Formula	Space group	Theory	Result
AgZn15	P-6m2, no. 187	r²SCAN	number of 4d electrons per silver atom in filled states 9.8; mean energy of the filled silver 4d states measured from the Fermi level -5.95 eV; number of 3d electrons per zinc atom in filled states 10; mean energy of the filled zinc 3d states measured from the Fermi level -8.14 eV
Zr2Nb2Rh	I4/mmm, no. 139	r²SCAN	number of 4d electrons per zirconium atom in filled states 3.0; mean energy of the filled zirconium 4d states measured from the Fermi level -2.02 eV; number of 4d electrons per niobium atom in filled states 4.3; mean energy of the filled niobium 4d states measured from the Fermi level -1.56 eV; number of 4d electrons per rhodium atom in filled states 8.3; mean energy of the filled rhodium 4d states measured from the Fermi level -2.92 eV
Ga2(SO4)(TeO3)(OH)2	P2_1/m, no. 11	r²SCAN+rVV10	number of 4s electrons per gallium atom in filled states 0.5; centroid of the occupied Ga 4s PDOS (E_VBM = 0) -6.52 eV; number of 4p electrons per gallium atom in filled states 0.8; centroid of the occupied Ga 4p PDOS (E_VBM = 0) -4.54 eV; number of 1s electrons per hydrogen atom in filled states 0.3; centroid of the occupied H 1s PDOS (E_VBM = 0) -5.87 eV
CrTiCl6	C2/c, no. 15	r²SCAN+U+rVV10	number of 3d electrons per chromium atom in filled states 4.5; centroid of the occupied Cr 3d PDOS (E_VBM = 0) -3.32 eV; number of 3d electrons per titanium atom in filled states 2.4; centroid of the occupied Ti 3d PDOS (E_VBM = 0) -2.59 eV; number of 3p electrons per chlorine atom in filled states 5.4; centroid of the occupied Cl 3p PDOS (E_VBM = 0) -3.31 eV
MoSi2-type Ti2Zn	I4/mmm	r²SCAN	number of 3d electrons per titanium atom in filled states 3.0; mean energy of the filled titanium 3d states measured from the Fermi level -1.39 eV; number of 3d electrons per zinc atom in filled states 9.9; mean energy of the filled zinc 3d states measured from the Fermi level -7.32 eV
BiCm3Sn4O14	R-3m	r²SCAN	number of electrons in occupied 5f states per curium atom 7.1; centre of the filled Cm 5f band with respect to the valence band maximum -1.20 eV; number of 5s electrons per tin atom in filled states 0.6; centroid of the occupied Sn 5s PDOS (E_VBM = 0) -6.98 eV; number of 5p electrons per tin atom in filled states 0.9; centroid of the occupied Sn 5p PDOS (E_VBM = 0) -4.46 eV
BaAgBr3	C2/m, no. 12	r²SCAN+rVV10	number of 4d electrons per silver atom in filled states 9.9; centroid of the occupied Ag 4d PDOS (E_VBM = 0) -2.03 eV; number of 5p electrons per barium atom in filled states 6.0; centroid of the occupied Ba 5p PDOS (E_VBM = 0) -11.94 eV; number of 4p electrons per bromine atom in filled states 5.7; centroid of the occupied Br 4p PDOS (E_VBM = 0) -2.03 eV
La2Co2Al	Cmmm, no. 65	r²SCAN	number of 5d electrons per lanthanum atom in filled states 2.4; mean energy of the filled lanthanum 5d states measured from the Fermi level -1.98 eV; number of 4f electrons per lanthanum atom in filled states 0.2; mean energy of the filled lanthanum 4f states measured from the Fermi level -1.24 eV; number of 3d electrons per cobalt atom in filled states 7.8; mean energy of the filled cobalt 3d states measured from the Fermi level -2.13 eV
Mg5RhPt6	Immm, no. 71	r²SCAN	number of 4d electrons per rhodium atom in filled states 8.5; mean energy of the filled rhodium 4d states measured from the Fermi level -2.00 eV; number of 5d electrons per platinum atom in filled states 9.3; mean energy of the filled platinum 5d states measured from the Fermi level -3.17 eV
La15GdO24	C2, no. 5	r²SCAN	number of 4f electrons per gadolinium atom in filled states 7.1; centroid of the occupied Gd 4f PDOS (E_VBM = 0) -1.99 eV; number of 2p electrons per oxygen atom in filled states 4.8; centroid of the occupied O 2p PDOS (E_VBM = 0) -1.10 eV
BaPdBi	P-6m2, no. 187	r²SCAN+rVV10	number of 6p electrons per bismuth atom in filled states 4.1; mean energy of the filled bismuth 6p states measured from the Fermi level -1.96 eV
KCN7	P2_1/c, no. 14	r²SCAN	number of 3p electrons per potassium atom in filled states 6.0; centroid of the occupied K 3p PDOS (E_VBM = 0) -11.54 eV; number of 2p electrons per carbon atom in filled states 2.0; centroid of the occupied C 2p PDOS (E_VBM = 0) -5.66 eV; number of 2p electrons per nitrogen atom in filled states 3.1; centroid of the occupied N 2p PDOS (E_VBM = 0) -3.97 eV